Q: What does PBEsol ΔSCF on r2SCAN+rVV10 geometries give for an N atom (in C3H8HfN; bonded to 2 C and Hf) of the adsorbed product of the step O-H* + (O)2Hf(NEtMe)2* → (O)3Hf(NEtMe)* + HNEtMe (earlier: Hf(NEtMe)4 binds at O-H and loses NEtMe as HNEtMe, then the grafted group loses NEtMe as HNEtMe to another O-H) on hydroxylated monoclinic HfO2(-111), with 2.3 terminal OH and 2.3 bridging OH per nm² (coverage 0.76 per nm²) (remark: its lab check passed, but had no case like this; the product may have lower forms)?
A: The nitrogen 1s ionisation energy referred to the adsorbate-free surface's vacuum level after calibration against a single measured line is 402.96 eV.

Task: estimate the transition-state theory with Eckart tunneling on r2SCAN-D4//ωB97X-D3(BJ) result for the homogeneous gas-phase silylation step Al(CH3)2Cl + SiH2Cl2 → Al(SiHCl2)(CH3)Cl + CH4 (remark: not checked against measurements).
Answer: log10(k∞/cm³ molecule⁻¹ s⁻¹) at 100 °C -30.3, log10(k∞/cm³ molecule⁻¹ s⁻¹) at 200 °C -27.1, log10(k∞/cm³ molecule⁻¹ s⁻¹) at 300 °C -24.9 and log10(k∞/cm³ molecule⁻¹ s⁻¹) at 400 °C -23.4

Task: estimate the ωB97M-V/SMD//B3LYP-D4 result for F⁻-induced Ti–O bond scission in the TiO2 model cluster Ti(OH)2F-OTi(OH)3 in water (3 further explicit waters, etchant at 1 mol/L, a path on which the metal first binds the new group) (remark: this method missed its lab check; the metal has fewer neighbors than in many solids, so may react far more easily than its film; the metal may hold too few waters; ωB97M-V's barriers on metals are below measured ones; forms with a further bridge, which can be much lower, were left out).
Answer: gas-phase electronic contribution to ΔG‡ at 25 °C 27.4 kJ mol⁻¹, continuum solvation component of the Gibbs free energy barrier at 25 °C 26.2 kJ mol⁻¹, zero-point energy contribution to the Gibbs free energy of activation at 25 °C -7.4 kJ mol⁻¹, ΔH‡_thermal (25 °C, excl. ZPE) -0.9 kJ mol⁻¹ and entropic component of the activation free energy (−TΔS, 25 °C) 1.0 kJ mol⁻¹

Q: What does r2SCAN+rVV10//rev-vdW-DF2 give for the reaction chain-C6* → CCCCC* + C* on Si-terminated TaSi2(10-12) (chain-C6: a chain of bare carbon atoms) (remark: not checked against measurements; the surface itself rearranges)?
A: The reaction energy with each species adsorbed separately is 0.93 eV.

Task: estimate the RPBE//rev-vdW-DF2 result for SiBr3N(CH3)2(ads) → N(CH3)2(ads) + SiBr3(ads) on hexagonal MoSi2(10-11) (Si termination) (remark: not checked against measurements; the surface itself rearranges).
Answer: reaction energy with each species adsorbed separately -0.09 eV

Task: estimate the r2SCAN+rVV10 result for C2/m β-Ga2O3 as a free-standing (010) film of 10 cation layers (indexed on a 12.2 × 3.0 × 5.8 Å cell, with 2 × (O replaced by 2 F) on each face per 69 Å² cell) (remark: not checked against measurements).
Answer: average bond length of 3-fold coordinated O at the surface with the higher vacuum level 1.93 Å and mean Bader charge qB of oxygen with 3 cation neighbours at the face where the vacuum level is higher -1.25 e

Task: estimate the LDA result for Ruddlesden-Popper Sr4Ti3O10 ((001) film at -3% biaxial strain, space group Cmce, the ideal Ruddlesden-Popper cell's axes a ≤ b) (remark: not checked against measurements; the Ruddlesden-Popper cell can't hold tilts that may lower it).
Answer: lattice parameter a 3.734 Å, b 3.734 Å, c-axis length 28.542 Å, cell volume divided by the number of formula units 198.93 Å³ and average M–X–M angle between connected octahedra 166.8 degrees

Task: estimate the r2SCAN+rVV10 result for Sn-doped brookite TiO2 (1 Sn on Ti sites per 16 f.u.) (stress-free) (remark: this method missed its lab check; these methods wrongly put other TiO2 phases below rutile; the brookite cell's phonons weren't tested).
Answer: total energy referenced to the rutile polymorph -4.5 meV per formula unit

Task: estimate the r2SCAN ΔSCF on r2SCAN+rVV10 geometries result for a Cl atom (bonded to Hf, and to Ir of the surface; one of 2 alike) of intact adsorbed HfCl4 on Ir(111) surface with a 1/4 ML (2×2) oxygen overlayer in fcc hollow sites (coverage 0.98 per nm²) (remark: not checked against measurements).
Answer: Cl 2p3/2 binding energy shift relative to Cl bonded to Hf in gas-phase HfCl4 (work function of the adsorbate-free surface added) -2.14 eV, Cl 2p3/2 binding-energy shift excluding final-state relaxation, relative to Cl bound to Hf in gaseous HfCl4 and aligned to the vacuum level by adding the adsorbate-free work function 0.49 eV and Cl 2p3/2 final-state shift (screening part only) vs. Hf-bonded Cl in HfCl4(g), after adding the adsorbate-free surface work function -2.63 eV

Task: estimate the ωB97M-V//ωB97X-D3(BJ) result for the gas-phase DEA reaction ZrCl3(OCH2CF3) + e⁻ → ZrCl2(OCH2CF3)⁻ + Cl (remark: not checked against measurements).
Answer: thermodynamic energy threshold E_thr at 0 K 3.73 eV

Task: estimate the r2SCAN-D4//ωB97X-D3(BJ) result for the reaction Zr(O)H2(g) → ZrH2(g) + O(g) (remark: not checked against measurements).
Answer: ΔE_diss(0 K) 7.85 eV

Q: What does rev-vdW-DF2//r2SCAN+rVV10 give for the reaction SiH4(g) → SiH3* + H* (dissociative adsorption; SiH3 goes to the N atom and H to the In atom) at two bonded surface atoms (bare In and bare N) on clean InN(10-10) (1.61 nm² cell) (remark: r2SCAN+rVV10 missed its lab check on barriers)?
A: The activation barrier from the adsorbed state is 0.23 eV, the transition-state energy relative to the separated reactants is -0.14 eV, the reverse reaction barrier is 2.18 eV and the Ea,overall (largest energy increase from any state to a later one) is 0.23 eV.